Computed values

When Pt2NiGa (P4/mmm) (+6.75% shear strain between [001] and [100]) is calculated with MACE-MPA-0 (machine-learned potential), the elastic strain energy is 17.79 meV per atom and the shear stress component is 6.077 GPa.
We ran MACE-MPA-0 (machine-learned potential) on Mg2Ni4AsP3 (Amm2) (+1.8% shear strain between [100] and [001]) and found that its elastic strain energy is 0.026 meV per atom and its shear stress component is 0.051 GPa.
We ran GGA-PBEsol on ScInN2 (C2/m) (+2.4% uniaxial strain along [001]) and found that its elastic strain energy is 5.384 meV per atom and its applied uniaxial stress (σ > 0 for tension) is 6.131 GPa.
We ran r2SCAN+D3(BJ)-ATM on Al2Se5 (I4/m) (+1% biaxial strain in the (001) plane) and found that its elastic strain energy is 0.718 meV per atom and its mean in-plane stress (negative in compression) is 0.454 GPa.